Calculated properties

DFT-HSE06 run on Tl2PbPu3O12 (thallium lead plutonium oxide) [C2] finished: computed least direct gap = 2.49 eV
r²SCAN+rVV10 run on C14H19BrO4 [P2_1] finished: computed least direct gap = 3.88 eV
DFT-HSE06 run on Ca2ZnP2 (calcium zinc phosphide) [Cmc2_1] finished: computed least direct gap = 2.00 eV, computed band gap with spin-orbit coupling = 1.71 eV
DFT-HSE06 run on ZnCoF5 [P21/c] finished: computed least direct gap = 4.17 eV
DFT-HSE06 run on CoMnAsO6 [C2/c] finished: computed least direct gap = 2.16 eV
DFT-HSE06 run on BiPdO3 (bismuth palladium oxide) [P2_1/m] finished: computed least direct gap = 1.43 eV, computed band gap with spin-orbit coupling = 1.36 eV, computed least direct gap with spin-orbit coupling = 1.37 eV
DFT-HSE06 run on CaYAgSe2S [Cmcm] finished: computed least direct gap = 2.60 eV, computed band gap with spin-orbit coupling = 2.19 eV
DFT-HSE06 run on Li3NpS3 (lithium neptunium sulfide) [R-3] finished: computed least direct gap = 2.62 eV